{"compound": "magnesium indium telluride (Mg2In2Te5)", "space_group": "No. 164", "method": "r2SCAN+rVV10", "magnetic moment [μB per atom]": 0.00}
{"compound": "cuprostibite (dicopper antimonide)", "method": "r2SCAN+rVV10", "magnetic moment [μB per atom]": 0.00}
{"compound": "lanthanum zirconate pyrochlore", "method": "r2SCANh", "magnetic moment [μB per atom]": 0.00}
{"compound": "Ta4N5", "space_group": "I4/m", "method": "GGA-PBEsol", "magnetic moment [μB per atom]": 0.00}